DFT results

AlCu (space group C2/m), rearranged defect that began as H on Al's site, initial position: Al(4i), nearest Cu at 2.50 Å, β = 125° | RPBE (remark: not checked against measurements; a host atom left its site as it relaxed) | formation energy relative to that of H's most stable site (extreme Cu-rich limit, where a native defect costs no energy): 0.65 eV | formation energy relative to that of H's most stable site (extreme Al-rich limit, where a native defect costs no energy): 1.25 eV | formation energy relative to that of H's most stable site (chemical potentials midway between their two extremes): 0.86 eV